SiSn (Cm) by LAK (remark: doubtful) => electronic DOS in a window of about ±0.2 eV centered on the Fermi energy 0.018 states/eV per atom
Hg3Cd (P63/mmc, no. 194) by r2SCAN => electronic DOS in a window of about ±0.2 eV centered on the Fermi energy 0.266 states/eV per atom
ZrPdTe2S2 (P2/m, no. 10) by r2SCAN => electronic DOS in a window of about ±0.2 eV centered on the Fermi energy 0.234 states/eV per atom
Sr2SbNbO6 (P4/mmm) by MS2 => electronic DOS in a window of about ±0.2 eV centered on the Fermi energy 0.147 states/eV per atom
InAg3O2 (R-3m, no. 166), 7.5 GPa by r²SCAN+D4 => electronic DOS in a window of about ±0.2 eV centered on the Fermi energy 0.169 states/eV per atom
WMoN2 (P63/mmc, no. 194), under biaxial strain of -0.8% in the (0001) plane by PBE => electronic DOS in a window of about ±0.2 eV centered on the Fermi energy 0.354 states/eV per atom, E_strained − E_unstrained 3.289 meV per atom, average in-plane normal stress (+ tensile, − compressive) -6.074 GPa
WMoIrCoCu4 (Amm2, no. 38), under biaxial strain of -1% in the (001) plane by PBEsol => electronic DOS in a window of about ±0.2 eV centered on the Fermi energy 0.979 states/eV per atom, E_strained − E_unstrained 2.566 meV per atom, average in-plane normal stress (+ tensile, − compressive) -3.046 GPa
PtIrSi2 (Pmn21, no. 31), under biaxial strain of -1% in the (001) plane by r2SCAN => electronic DOS in a window of about ±0.2 eV centered on the Fermi energy 0.120 states/eV per atom
HfZrNbN3 (I4mm, no. 107), under biaxial strain of +0.8% in the (001) plane by PBE => electronic DOS in a window of about ±0.2 eV centered on the Fermi energy 0.361 states/eV per atom, E_strained − E_unstrained 2.837 meV per atom, average in-plane normal stress (+ tensile, − compressive) 4.997 GPa
PrZnPO (R-3m, no. 166) by PBEsol => electronic DOS in a window of about ±0.2 eV centered on the Fermi energy 1.639 states/eV per atom, spin polarisation of the electronic states near the Fermi level 100 %, largest local spin magnetic moment μ_spin 1.857 Bohr magnetons
TiMoN (I-4m2, no. 119) by rSCAN => electronic DOS in a window of about ±0.2 eV centered on the Fermi energy 0.511 states/eV per atom
NiSnS3 (R3m, no. 160) by r²SCAN+rVV10 => electronic DOS in a window of about ±0.2 eV centered on the Fermi energy 0.464 states/eV per atom
KTiSe2 (R3m), -3% biaxial strain in the (0001) plane by LDA => electronic DOS in a window of about ±0.2 eV centered on the Fermi energy 0.665 states/eV per atom, average Fermi velocity 2.876 10⁵ m/s, largest local spin magnetic moment μ_spin 0.000 Bohr magnetons
CdSnO2 (P4/nmm) by rSCAN => electronic DOS in a window of about ±0.2 eV centered on the Fermi energy 0.170 states/eV per atom
MoPt2-type VPt2 (Immm) by PBE => electronic DOS in a window of about ±0.2 eV centered on the Fermi energy 0.715 states/eV per atom, average Fermi velocity 4.459 10⁵ m/s
C54 titanium disilicide, under biaxial strain of +1.2% in the (001) plane by PBE => electronic DOS in a window of about ±0.2 eV centered on the Fermi energy 0.373 states/eV per atom, E_strained − E_unstrained 3.926 meV per atom, average in-plane normal stress (+ tensile, − compressive) 3.495 GPa